Simulation summary

TaWC$_{2}$ (C2/m)
functional: PBEsol
smallest interatomic separation: 2.144 angstrom

Mg2Zn3O5 (C2/m)
functional: PBE
smallest interatomic separation: 2.116 angstrom